compound, space group, case, functional, result
In3AlSb4, C2/m, "(100) surface, 21.0 Å film", HSE06, work function Φ 4.55 eV
PdCuIn₄, I422, -, PET-OMAD-S (machine-learned potential), incompressibility 80 GPa